Computed values

Q: What does r2SCAN with HSE06 band edges give for substitutional B (BGe) in hexagonal-diamond germanium (in the growth that favours it most)?
A: The formation energy with Fermi level in mid gap is 0.69 eV.

Task: estimate the r2SCAN with HSE06 band edges result for a N interstitial (N<sub>i</sub>) in trigonal Hf<sub>2</sub>CN<sub>4</sub> (P-3m1, No. 164) (in equilibrium with the phases into which the crystal would decompose) (remark: further charges may be stable).
Answer: formation energy with Fermi level in mid gap 3.12 eV